Q: What does DFT (PBEsol) give for the neutral Sb vacancy (V_Sb) (site 1 of 4) in AlGa₄InSb₆ (No. 8) (36-atom cell, from the pure elements) (remark: doubtful)?
A: The E_form is 2.23 eV.

Q: What does DFT (PBEsol) give for a (1 0 0)-oriented surface of B₂Cr₂Ni (No. 71) (10.6 Å film)?
A: The density of states within about 0.2 eV of the Fermi energy is 0.743 states/eV per atom.

Q: What does DFT (r2SCAN) give for a (1 1 0)-oriented surface of CoGe₂Ir (No. 123) (8.2 Å film)?
A: The net spin moment is 0.26 μB per atom.

Task: estimate the DFT (r2SCAN) result for substitutional Cl on the O site (Cl_O) (site 1 of 2) in CrFO₄P (No. 15) (1 in 16).
Answer: length of lattice vector a 6.628 angstrom, b-axis lattice constant 8.018 angstrom, c 7.186 angstrom, average nearest-neighbor distance at the doped site 2.054 angstrom and relative change in mean atomic volume 4.081 %

Q: What does HISS give for O₆Sb₂U (No. 12)?
A: The calculated minimum vertical band gap is 3.302 eV.

Q: What does DFT (r2SCAN) give for substitutional Br on the S site (Br_S) in a sheet of HfSTe (8.33% Br)?
A: The vertical height h between the lowest and highest atoms is 3.674 angstrom, the average nearest-neighbor distance at the 3-coordinate dopant site is 2.827 angstrom and the per-atom area change ΔA/A0 is -0.084 %.

Task: estimate the DFT (r2SCAN) result for a (0 0 1)-oriented surface of Ag₂SrTe₂ (No. 15) (6.8 Å film).
Answer: surface energy γ 0.17 J/m^2

Q: What does DFT (r2SCAN) give for S₃Zr₂ (No. 12)?
A: The density of states within about 0.4 eV of the Fermi energy is 0.415 states/eV per atom.

Task: estimate the DFT (PBEsol) result for RuAgCuO4 (Imma) (remark: doubtful: it relaxed to a cell whose proportions differ from the given one's by over 8%).
Answer: density of states within about 0.4 eV of the Fermi energy 0.607 states/eV per atom, spin polarization near EF -1.46 % and maximum site-projected spin moment 0.554 μB

Q: What does PET-OMAD-S (machine-learned potential) give for Al₂As₄Ga₃Sb (No. 8)?
A: The lowest ω_opt(Γ) (< 0 if imaginary) is 57.74 cm^-1.

Q: What does SCAN+rVV10 give for substitutional O on the C site (O_C) (next to 6 Hf) in C₂Hf₄N₅Zr₃ (No. 107) (25% O)?
A: The density of states within about 0.4 eV of the Fermi energy is 0.287 states/eV per atom.

Q: What does DFT (r2SCAN) give for substitutional S on the N site (S_N) in Ca₃NZn (No. 221) (1 in 8)?
A: The length of lattice vector a is 4.933 angstrom, the average nearest-neighbor distance at the 6-coordinate dopant site is 2.667 angstrom and the relative change in mean atomic volume is 4.016 %.

Q: What does hybrid DFT (HSE06) give for a (1 0 0)-oriented surface of NbPd₈ (No. 139) (12.4 Å film)?
A: The work function Φ is 4.70 eV.

Q: What does hybrid DFT (HSE06) give for substitutional Mn on the Ti site (Mn_Ti) in AlPtRuTi (No. 99) (1 in 8) (remark: doubtful: it includes the strain energy of another functional's geometry)?
A: The substitution energy is 0.37 eV.

Q: What does vdW-DF3-opt1 give for Pb substituting for Ga in LaCu2Ga3 (P6/mmm) (1 in 18)?
A: The density of states within about 0.4 eV of the Fermi energy is 0.346 states/eV per atom.

Task: estimate the DFT (r2SCAN) result for GeSi₁₀Sn (No. 25).
Answer: length of lattice vector a 3.921 angstrom, b-axis lattice constant 3.921 angstrom and c 16.71 angstrom

Task: estimate the EAM (force field) result for FeMoNiPt (No. 119).
Answer: lowest ω_opt(Γ) (< 0 if imaginary) 132.6 cm^-1

Q: What does HSEsol give for a (1 1 0)-oriented surface of CoTi₄Zn₃ (No. 123) (8.5 Å film)?
A: The net spin moment is 0.43 μB per atom.

Q: What does r²SCAN-L give for Li substituting for Al (next to 6 Al and 8 Ru) in Ru2Al3 (I4/mmm) (1 in 15)?
A: The density of states within about 0.4 eV of the Fermi energy is 0.451 states/eV per atom.

Task: estimate the DFT (PBEsol) result for substitutional Mn on the Ti site (Mn_Ti) (site 5 of 5) in C₂HfN₄Ti₅ (No. 25) (1 in 20).
Answer: density of states within about 0.4 eV of the Fermi energy 0.358 states/eV per atom, spin polarization near EF 6.37 %, total magnetization of the cell 4.104 μB and maximum site-projected spin moment 3.412 μB

Q: What does WC give for substitutional Zn on the Co site (Zn_Co) in Co₂CsSe₂ (No. 139) (25% Zn)?
A: The density of states within about 0.4 eV of the Fermi energy is 0.660 states/eV per atom.

Task: estimate the DFT (r2SCAN) result for BiGaO₃ (No. 14).
Answer: length of lattice vector a 7.290 angstrom, b-axis lattice constant 5.193 angstrom and c 8.442 angstrom

Q: What does DFT (r2SCAN) give for substitutional vanadium on the Si site in Cu₂HgS₂Se₂Si (No. 5) (1 in 4)?
A: The substitution energy is -0.53 eV.

Task: estimate the hybrid DFT (HSE06) result for the (001) surface of Sr2SiF8 (C2/m) (8.7 Å film).
Answer: EA 0.51 eV